Calculated properties

| compound | space group | system | method | result |
|---|---|---|---|---|
| UTcC2 | Pnma | +3% shear strain between [001] and [100] | PBEsol | density of states within about 0.4 eV of the Fermi energy 1.148 states/eV per atom; energy difference ΔE with respect to the unstrained lattice 4.992 meV atom⁻¹; shear stress τ 4.627 GPa |
| anticotunnite magnesium silicide | - | at a pressure of 8 GPa | r2SCAN | density of states within about 0.4 eV of the Fermi energy 0.150 states/eV per atom |
| Ru6Cd5P | Immm, #71 | fixed Ru6In5P cell | PBEsol | density of states within about 0.4 eV of the Fermi energy 1.088 states/eV per atom |
| PbNb6S16 | Amm2, #38 | - | PBEsol | density of states within about 0.4 eV of the Fermi energy 0.353 states/eV per atom |